First-principles data

w-AlN, Ca$_{Al}$-Zn$_{Al}$ pair, charge -1, spin 1/2, about Cs symmetry, nucleus: Al with 4 N at 1.87 to 1.90 Å, 4.5 Å from the atom with the most spin, mean of 2 alike by HSE06 (remark: rough, as it's sensitive to the k-mesh; the isotropic part lacks core polarization) => isotropic hyperfine parameter a for ²⁷Al 2.40 MHz, ²⁷Al anisotropic hyperfine constant b (A∥ = a + 2b) 1.24 MHz
alpha-Al2O3 (R-3c), Co on Al's site, charge -2, spin 1, about C3 symmetry, nucleus: Al with 6 O at 1.77 to 2.02 Å, 3.18 Å from the atom with the most spin, mean of 3 alike by HSE06 (remark: the isotropic part lacks core polarization) => isotropic hyperfine parameter a for ²⁷Al -0.66 MHz, ²⁷Al anisotropic hyperfine constant b (A∥ = a + 2b) 0.62 MHz